Simulation summary

We ran SCAN on HfPt7Si8 (Pm) (remark: doubtful: it includes the strain energy of another functional's geometry) and found that its formation energy is -0.75 eV per atom.
We ran DFT-PBEsol on hafnium zirconium niobium sulfide (Hf2ZrNbS8) (P-4m2) and found that its formation energy is -1.21 eV per atom.
We ran PBE+D3(BJ) on cesium rubidium tin iodide (CsRbSn2I6) (P4/mmm) and found that its formation energy is -1.21 eV per atom.
When In6P2AsSb3 (Pmm2) is calculated with PBE+D4, the formation energy is -0.09 eV per atom.